With HSE06+SOC, we obtain for electron transport in cubic AlN in Fm$\bar{3}$m, #225 a maximum PF/τ at 600 K with a Seebeck coefficient of at least 100 μV/K in magnitude of 25 ×10¹⁰ W/(m K² s).
With HSE06+SOC, we obtain for holes in orthorhombic Au$_2$O$_3$ in Fdd2, #43 a peak relaxation-time-normalized power factor at 300 K of 14 ×10¹⁰ W/(m K² s), a peak relaxation-time-normalized power factor at 600 K of 24 ×10¹⁰ W/(m K² s) and a peak relaxation-time-normalized power factor at 900 K of 26 ×10¹⁰ W/(m K² s).
With r²SCAN+SOC, we obtain for holes in orthorhombic SrAlB$_3$O$_7$ in Cmme, #67 a peak relaxation-time-normalized power factor at 300 K of 19 ×10¹⁰ W/(m K² s), a peak relaxation-time-normalized power factor at 600 K of 34 ×10¹⁰ W/(m K² s) and a peak relaxation-time-normalized power factor at 900 K of 37 ×10¹⁰ W/(m K² s).
Calculations on electron transport in hexagonal LiMg$_2$RuH$_7$ in P6$_3$/mmc, #194 with r²SCAN+SOC yield a peak relaxation-time-normalized power factor at 300 K of 12 ×10¹⁰ W/(m K² s), a peak relaxation-time-normalized power factor at 600 K of 33 ×10¹⁰ W/(m K² s) and a peak relaxation-time-normalized power factor at 900 K of 56 ×10¹⁰ W/(m K² s).
Calculations on holes in monoclinic Li$_3$Sc(BO$_3$)$_2$ in P2$_1$/c, #14 with HSE06+SOC yield a peak relaxation-time-normalized power factor at 300 K of 13 ×10¹⁰ W/(m K² s), a peak relaxation-time-normalized power factor at 600 K of 22 ×10¹⁰ W/(m K² s) and a peak relaxation-time-normalized power factor at 900 K of 23 ×10¹⁰ W/(m K² s).
Calculations on holes in tetragonal CdZnTe$_2$ in P$\bar{4}$m2, #115 with HSE06+SOC yield a peak relaxation-time-normalized power factor at 300 K of 5.5 ×10¹⁰ W/(m K² s), a peak relaxation-time-normalized power factor at 600 K of 16 ×10¹⁰ W/(m K² s) and a peak relaxation-time-normalized power factor at 900 K of 30 ×10¹⁰ W/(m K² s).
With r²SCAN+SOC, we obtain for electron transport in monoclinic Ag$_2$ZnSnTe$_3$S in Cm, #8 (remark: The undoped crystal's own electrons and holes change the coefficient by 10 μV/K or more up to 10¹⁸ per cm³ at 300 K, up to 10¹⁹ at 600 K and up to 10²⁰ at 900 K, and the second set's often at heavier doping and lower temperature too. Those values hang on the gap, and on giving electrons and holes the same relaxation time. r2SCAN usually makes a gap too narrow. HSE06 gives these bands a gap of 0.39 eV) a maximum PF/τ at 300 K with a Seebeck coefficient of at least 100 μV/K in magnitude of 2.8 ×10¹⁰ W/(m K² s) and a maximum PF/τ at 600 K with a Seebeck coefficient of at least 100 μV/K in magnitude of 12 ×10¹⁰ W/(m K² s).
With r²SCAN+SOC, we obtain for holes in cubic PdAs$_2$ in Pa$\bar{3}$, #205 (remark: The undoped crystal's own electrons and holes change the coefficient by 10 μV/K or more up to 10²¹ per cm³ at 300 K, up to 10²¹ at 600 K and up to 10²¹ at 900 K, and the second set's often at heavier doping and lower temperature too. Those values hang on the overlap, and on giving electrons and holes the same relaxation time. r2SCAN can close a real gap. HSE06 gives these bands no gap) a peak relaxation-time-normalized power factor at 300 K of 10 ×10¹⁰ W/(m K² s), a peak relaxation-time-normalized power factor at 600 K of 33 ×10¹⁰ W/(m K² s) and a peak relaxation-time-normalized power factor at 900 K of 45 ×10¹⁰ W/(m K² s).